Computed values

Crystal; Space group; System; Theory; Remark; Substitution energy E_sub [eV]
HfZr6C2N5; Imm2; O substituting for C (next to 2 Hf and 4 Zr), 1 in 4; BEEF-vdW; doubtful: it includes the strain energy of another functional's geometry; -2.95
ordered InSe₀.₁₂₅S₀.₈₇₅; Pm; P_S center (site 1 of 7), on 1 of 14 sublattice sites; DFT (r2SCAN); -; 2.32
VFeIrPt intermetallic; Pmmm; Ru_Fe center, on 1 of 8 sublattice sites; DFT (PBEsol); doubtful; 0.18
In₈Te₃Se₃S₂; Pm; Zn_In center (site 7 of 8), on 1 of 16 sublattice sites; SOGGA11; doubtful: it includes the strain energy of another functional's geometry; 1.14
β-ZnP₂; -; B_P center (site 4 of 4), on 1 of 16 sublattice sites; rVV10; doubtful: it includes the strain energy of another functional's geometry; 2.20
Ti₂NbMo₃ intermetallic; C2; Hf_Mo center (next to 6 Mo, 4 Nb and 4 Ti), on 1 of 12 sublattice sites; DFT (PBEsol); -; 0.62
NbRhCu4; F-43m; Fe substituting for Rh, 1 in 4; DFT (PBEsol); -; 1.47
Pd₃Ge₄ (palladium germanide); R3̄m; Zn_Pd center (next to 7 Ge and 1 Pd), on 1 of 12 sublattice sites; PET-OMat-S (machine-learned potential); -; 1.06
Sr₂Au₄InSn₃ intermetallic; P4̄m2; Mg_In center, on 1 of 4 sublattice sites; r²SCAN+SOC; doubtful: it includes the strain energy of another functional's geometry; -0.44
HgZnSeTe; P4̄m2; Au_Zn center (next to 4 Se), on 1 of 8 sublattice sites; r²SCAN+D3(BJ)-ATM; -; 2.15
RuCu₃Al₈ intermetallic; Pm3̄m; Fe_Al center, on 1 of 32 sublattice sites; MACE-MPA-0 (machine-learned potential); -; 1.46
Mg₆Ga₅N (magnesium gallium nitride); R3̄c; Si_Ga center (10-fold site), on 1 of 10 sublattice sites; PET-OMat-S (machine-learned potential); -; 0.47
Sr₂Ti₂AsSbOF₂; I4mm; S_O center, on 1 of 4 sublattice sites; hybrid DFT (HSE06); doubtful: the cell isn't fully relaxed; 2.89
TiAu8; I4/mmm; Pd substituting for Au (next to 11 Au and 1 Ti), 1 in 24; r²SCAN+SOC; doubtful: it includes the strain energy of another functional's geometry; -0.43
In₃N₂P; P1; Ge_N center (site 3 of 4), on 1 of 8 sublattice sites; WC; doubtful: it includes the strain energy of another functional's geometry; 1.03
Hf₂Rh intermetallic; Fd3̄m; Ta_Hf center (6-fold site), on 1 of 16 sublattice sites; DFT (r2SCAN); -; 0.60
Mo₃SnS₆Se₂; P3m1; P_S center (site 2 of 6), on 1 of 18 sublattice sites; DFT (LDA); doubtful: it includes the strain energy of another functional's geometry; 1.57
PtSbSe; P2₁3; Bi_Sb center, on 1 of 16 sublattice sites; PET-OMAD-S (machine-learned potential); -; 0.21
Mg₂YCu₂Ge₂ (magnesium yttrium copper germanide); R3̄m; Si_Ge center, on 1 of 14 sublattice sites; r²SCAN+rVV10+SOC; doubtful: it includes the strain energy of another functional's geometry; 0.03
tetragonal scheelite BiVO4; I41/a; Ag substituting for Bi, 1 in 4; hybrid DFT (HSE06); doubtful: it includes the strain energy of another functional's geometry; 5.29
delta-Pd2Al3; P-3m1; Ni substituting for Al (11-fold site), 1 in 27; PET-OMat-S (machine-learned potential); -; 1.41
V₃Mn₂Fe intermetallic; P4/mmm; Ni_Mn center, on 1 of 8 sublattice sites; DFT (r2SCAN); doubtful; 0.69
Sr₆RhPt intermetallic; P3̄1c; Ag_Pt center, on 1 of 4 sublattice sites; DFT (PBEsol); -; 1.41
Hf₂Co₁₂Si₇ (hafnium cobalt silicide); P6̄; Fe_Co center (4-fold site), on 1 of 24 sublattice sites; DFT (r2SCAN); -; -0.04